Calculated properties

MnSn2 in I4/mcm
functional: DFT-r2SCAN
electronic density of states near the Fermi level (within about 0.4 eV): 0.640 states/eV per atom
electron spin polarization in an energy window around E_F: -30.10 %
maximum local spin moment: 3.544 μ_B
lab value: ordered moment = 2.36 μB (CuAl2 (C16) type, for Mn, 77 K, neutron diffraction)

Cd4Cu4As3P in I4mm, no. 107, lattice parameters set to Mg4Cu4As3P values
functional: DFT-r2SCAN
electronic density of states near the Fermi level (within about 0.4 eV): 0.230 states/eV per atom